DFT results

compound  space group  system  functional  remark  result
tetragonal AlIn2Sc5  I4/mmm  -  PBEsol  -  lowest optical phonon frequency at Γ (imaginary shown as negative) 113.2 cm^-1
low-temperature orthorhombic NaCN  Pmmn  (001) surface, 14.6 Å film  LDA  -  electron affinity (EA) 3.04 eV
ZrAu2  -  (110) film, about 10 Å thick, with Ag for the outermost Au  r2SCAN  -  D(E) averaged from about 0.2 eV below to about 0.2 eV above E_F 0.634 states/eV per atom
tetragonal AgPdCaSi2  I-4m2  (100) face, 6.3 Å film  r2SCAN+D3(BJ)  -  vacuum work function 4.16 eV
tetragonal NiPt5GeSi2  I-4m2  (100) face, 5.8 Å film  PBEsol  doubtful: the cell's symmetry or starting geometry may have kept it from a lower structure  D(E) averaged from about 0.2 eV below to about 0.2 eV above E_F 0.400 states/eV per atom
monoclinic CrTi8WC10  C2/m  -  r2SCAN  -  D(E) averaged from about 0.4 eV below to about 0.4 eV above E_F 0.221 states/eV per atom; near-E_F spin polarization 9.72 %; maximum local spin moment 2.140 μ_B
SrCaO2  I41/amd  -  r2SCAN  -  conduction-band effective mass 0.54 m₀
monoclinic Ga8N7P  Cm  -  r2SCAN  -  a 10.66 angstrom; b-axis length 6.523 angstrom; c-axis lattice parameter 7.777 angstrom
tetragonal Hf4C3N  P4/mmm  (110) face, 11.4 Å film  r2SCAN+SOC  doubtful: it includes the strain energy of another functional's geometry  surface energy γ 1.76 J m⁻²
orthorhombic Ni5Mn2Si  Pbam  neutral point defect V_Mn, 32-atom cell  HSE06  -  D(E) averaged from about 0.4 eV below to about 0.4 eV above E_F 0.249 states/eV per atom; near-E_F spin polarization 2.85 %; total spin magnetic moment of the cell 38.92 μ_B; maximum local spin moment 3.935 μ_B
monoclinic ordered Y2Ga0.5Sc0.5N3  C2/m  -  PBEsol  doubtful: the cell and its end members may not have kept one structure  energy of mixing ΔE_mix (reference states: Y5ScN6 and Ga5ScN6, both in space group C2/m) 81.23 meV/atom
zircon (ZrSiO4)  -  point defect C_O, 1 in 24  HSE06  -  a 6.638 angstrom; c-axis lattice parameter 6.008 angstrom; mean nearest-neighbor distance d_NN of the dopant site 1.781 angstrom; relative change in mean atomic volume 1.318 %
hexagonal ZnY4N3  P6_3/mmc  neutral point defect V_Y (6-fold site), 48-atom cell, from the pure elements  HSE06  doubtful: it includes the strain energy of another functional's geometry  E_form 4.45 eV
BaSrMg12Zn8  P-6m2  -  PET-OMAD-S (machine-learned potential)  -  elastic-constant Debye temperature T_D 314.3 K
trigonal AlCuCa  P31m  point defect Ga_Al, 1 in 9  PBEsol  -  D(E) averaged from about 0.4 eV below to about 0.4 eV above E_F 0.539 states/eV per atom
orthorhombic Pd2Ta  Immm  point defect Al_Pd, 1 in 18  PBEsol  -  D(E) averaged from about 0.4 eV below to about 0.4 eV above E_F 0.548 states/eV per atom
tetragonal MoTi4C4  I4/m  -  r2SCAN  -  volume 11.2 Å^3/atom
triclinic ordered Mo0.5W0.5PO4F  P-1  -  rMS-RPBEl  doubtful: it includes the strain energy of another functional's geometry  enthalpy of formation -1.90 eV/atom
Sr2Sc2O5  C2/m  -  PBEsol  without LO-TO splitting  highest optical phonon frequency at Γ 600 cm^-1
tetragonal Zn3Pt  I4/mmm  (100) face, 7.6 Å film  r2SCAN  -  D(E) averaged from about 0.2 eV below to about 0.2 eV above E_F 0.333 states/eV per atom
tetragonal Ir2TaZr  P4/mmm  neutral point defect V_Ir, 32-atom cell, from the pure elements  TM  doubtful: it includes the strain energy of another functional's geometry  E_form 3.01 eV
trigonal GaNi4Zr2Sb  P-3m1  -  MACE-MPA-0 (machine-learned potential)  -  bulk modulus B 156 GPa
tetragonal MoTi4  I4/m  (100) face, 10.7 Å film  PET-OMat-S (machine-learned potential)  -  surface energy γ 2.08 J m⁻²
monoclinic ordered In1.5Ga1.5BAs4  Pm  point defect Mg_In (site 1 of 3), 1 in 6  PBEsol  doubtful  substitution energy E_sub -0.36 eV